* Mg₃HgTe₄ (P4̄3m): DFT (r2SCAN) static dielectric constant 10.1
* YIn₂AlN₄ (Pmm2): DFT (PBEsol) (remark: doubtful) static dielectric constant 12.2